Calculated properties

zinc adatom on molybdenum (211); transition-state theory on r2SCAN+rVV10 (remark: this method missed its lab check on barriers; the slab's magnetism may be an artefact); rate per path of hopping in the second easiest direction (25 °C): 5.8e-07 s⁻¹; rate per path of hopping in the second easiest direction (100 °C): 0.0037 s⁻¹; rate per path of hopping in the second easiest direction (250 °C): 83 s⁻¹; rate per path of hopping in the second easiest direction (400 °C): 21000 s⁻¹